intermetallic CrNi5 (110) surface (#123), 5.2 Å thick film by PBEsol (remark: doubtful) => WF 4.92 eV
intermetallic Ir7Rh2 (11-20) surface (#162), 7.0 Å thick film by PBEsol => WF 5.28 eV
VNb2TaO8 (vanadium niobium tantalum oxide) (#44), (010) facet, 10.2 Å thick film by r2SCAN (remark: not the ground state) => WF 3.98 eV
intermetallic FePt3Ga (010) surface (#15), 21.7 Å thick film by HSEsol => WF 5.27 eV
WMoGe2Si2 (Amm2), (010) surface, 9.2 Å film by r2SCAN => WF 4.32 eV
Cu2SbTe3 (010) surface (#9), 22.0 Å thick film by r2SCAN => WF 5.04 eV
Ta4W4Mo3 (C2/m), (100) surface, 14.3 Å film by PBEsol => WF 3.90 eV
ReO3 (rhenium oxide) (#191), (10-10) facet, 6.2 Å thick film by r2SCAN => WF 6.53 eV [measured: ReO3 (Pm-3m): work function 6.75 eV (film, polycrystalline)]
intermetallic Nb2ZnAl3 (10-10) surface (#194), 4.4 Å thick film by PBEsol => WF 4.43 eV
intermetallic YPt5Al2 (100) surface (#139), 8.1 Å thick film by PBEsol => WF 4.49 eV
Ba2Pd6CuP (R-3m), (10-10) surface, 7.8 Å film by HISS => WF 3.54 eV
intermetallic IrNi3 (110) surface (#123), 7.3 Å thick film by r2SCAN => WF 5.05 eV
Ca3Pd, (010) film, about 10 Å thick by r2SCAN => WF 2.71 eV
intermetallic VCrRuGa (110) surface (#216), 6.3 Å thick film by SCAN+rVV10 (remark: doubtful) => WF 4.78 eV
NbW3S8 (Pm), sheet, 1 layer by rVV10 => WF 5.87 eV
Hf3S2SeTe3, neutral S vacancy in a sheet, 36-atom cell by r2SCAN (remark: doubtful) => WF 4.41 eV
intermetallic Au6Ag2Zn3 (100) surface (#12), 9.2 Å thick film by PBEsol => WF 4.69 eV
ZrRh8Sb2 (zirconium rhodium antimonide) (#71), (001) facet, 12.1 Å thick film by HSE06 => WF 4.91 eV
LaCuAlSi2 (I-4m2), (100) surface, 6.1 Å film by WC (remark: doubtful) => WF 3.63 eV
intermetallic MnPt2Al, (110) surface slab, with a thickness of about 12 Å by r2SCAN (remark: not the ground state) => WF 4.72 eV
MgNi5P2 (magnesium nickel phosphide) (#71), (010) facet, 6.4 Å thick film by r2SCAN => WF 4.20 eV
intermetallic VPtGa (110) surface (#107), 3.9 Å thick film by HSE06 => WF 4.61 eV
intermetallic Ta3Mo (010) surface (#11), 9.2 Å thick film by r2SCAN+D3(BJ)+SOC => WF 4.79 eV
TiRuSi (titanium ruthenium silicide) (#62), (010) facet, 7.9 Å thick film by r2SCAN+D3(BJ)+SOC => WF 4.61 eV